r2SCAN gives a (100)-oriented orthorhombic BaCaSn₃ surface [#64] (a half layer of Sn termination above 2 Ca and, on the other side, a half layer of Sn termination above Ba₂Sn₄) a mean surface energy of 0.68 J/m² and a mean tensile surface stress averaged over directions of 0.7 N/m.
r²SCAN+rVV10 gives the (012) surface of Ba12FeSi3S20 [Pm] (ending in 2 Ba over 2 S, Ba2S2, 4 S, 2 Ba, Si2S2 and SiS2 and, on the other side, ending in Ba over Ba and S) a mean surface energy of 0.61 J/m² and a mean tensile surface stress averaged over directions of 0.4 N/m.
r2SCAN predicts that the (110) surface of NdFe4Sb12 [Im-3] (ending in half a plane of Sb over Fe2Sb2 and, on the other side, ending in half a plane of Sb over Sb) has a mean surface energy of 0.81 J/m² and a mean tensile surface stress averaged over directions of 0.1 N/m.
r²SCAN+rVV10 predicts that the (101) surface of Ag2CuSnSe4 [I-4] (ending in Ag over Se and, on the other side, ending in Se over Ag, Se and Sn) has a mean surface energy of 0.49 J/m² and a mean tensile surface stress averaged over directions of 0.0 N/m.
r²SCAN+U gives the (001) surface of MgMn2O4 [I41/amd] (ending in half a plane of Mg over Mn2O4) a mean surface energy of 0.85 J/m², a filled surface states above valence top of 0.29 eV and a mean tensile surface stress averaged over directions of 1.3 N/m.
r2SCAN predicts that a (10-11)-oriented V₂CP MAX phase surface (V termination above C and, on the other side, P termination above V and C) has a mean surface energy of 2.10 J/m² and a mean tensile surface stress averaged over directions of 2.6 N/m.
r2SCAN gives a (10-11)-oriented 3R-AgNiO₂ surface (a half layer of O termination above Ag and, on the other side, a half layer of O termination above Ni) a mean surface energy of 1.47 J/m² and a mean tensile surface stress averaged over directions of 1.4 N/m.
r2SCAN gives a (0001)-oriented trigonal Ba₆Ru₃O₁₄ surface [#143] (a half layer of O termination above 3 Ba and, on the other side, a half layer of O termination above 3 O) a mean surface energy of 0.47 J/m² and a mean tensile surface stress averaged over directions of 0.2 N/m.
r²SCAN+rVV10 gives a (102)-oriented tetragonal CuHg₂GaTe₄ surface [#82] (a half layer of Te termination above CuHg₂GaTe₃) a mean surface energy of 0.44 J/m² and a mean tensile surface stress averaged over directions of 0.3 N/m.
r2SCAN gives a (110)-oriented cubic Ga₈BiAs₇ surface [#216] (Ga termination above Ga₂As₄ and, on the other side, Ga₄BiAs₃ termination above Ga) a mean surface energy of 0.60 J/m² and a mean tensile surface stress averaged over directions of 0.7 N/m.
r2SCAN predicts that a (110)-oriented tetragonal WBe₁₂ surface [#139] (2 Be termination above 2 Be and 2 Be and, on the other side, 2 Be termination above 2 Be and WBe₂) has a mean surface energy of 2.46 J/m² and a mean tensile surface stress averaged over directions of 2.4 N/m.
r2SCAN predicts that a (001)-oriented triclinic Ge₇Si₂₅ surface [#1] (Ge₂Si₂ termination above GeSi₃, Ge₂Si₂ and 4 Si and, on the other side, GeSi₃ termination above GeSi₃ and 4 Si) has a mean surface energy of 1.35 J/m², an empty surface states below conduction bottom of 0.63 eV and a mean tensile surface stress averaged over directions of 1.0 N/m.
r2SCAN predicts that a (100)-oriented L12 NbRu₃ surface [#221] (NbRu termination above 2 Ru and, on the other side, 2 Ru termination above NbRu) has a mean surface energy of 2.98 J/m² and a mean tensile surface stress averaged over directions of 3.4 N/m.
r²SCAN+rVV10 gives a (30-1)-oriented monoclinic CdZnSe₂ surface [#8] (Cd₂Zn₂Se₃ termination above Se and, on the other side, Se termination above Cd₂Zn₂Se₃) a mean surface energy of 0.52 J/m² and a mean tensile surface stress averaged over directions of 0.3 N/m.
r2SCAN predicts that the (112) surface of La2PdGa7 [P4mm] (ending in PdGa over La2Ga4 and, on the other side, ending in 2 Ga over La2Ga4) has a mean surface energy of 0.96 J/m² and a mean tensile surface stress averaged over directions of 1.8 N/m.
r2SCAN predicts that a (10-11)-oriented trigonal Ba₃Sc₂WO₉ surface [#164] (ScO₂ termination above BaO and, on the other side, BaO termination above ScO₂) has a mean surface energy of 1.32 J/m², a filled surface states above valence top of 0.34 eV and a mean tensile surface stress averaged over directions of 0.1 N/m.